{"compound": "the reaction CH3CCH* → CH2CCH* + H* on Si/Ti-terminated C54-TiSi2(131) (axes a < b < c)", "method": "rev-vdW-DF2", "TS C···H distance (bond cleavage) [angstrom]": 1.63, "imaginary frequency of the transition state (magnitude, rigid slab) [cm-1]": 1000, "net charge on the adsorbate at the saddle point (Bader partitioning) [e]": -2.22, "ZPE correction to the forward barrier [eV]": -0.20}
{"compound": "reaction Rh(EtCp)(CO)2* → Rh(cyclo[C(CHCH3)CHCHCHCH])(CO)2* + H* on Rh(111) precovered with 10.2 O per nm²", "system": "surface cell area 1.57 nm²", "method": "rev-vdW-DF2", "remark": "the barrier may be far too high, as the path may not begin at the reactant's lowest pose", "TS C···H distance (bond cleavage) [angstrom]": 1.76, "imaginary frequency of the transition state (magnitude, rigid slab) [cm-1]": 571, "net charge on the adsorbate at the saddle point (Bader partitioning) [e]": 0.43, "ZPE correction to the forward barrier [eV]": -0.20}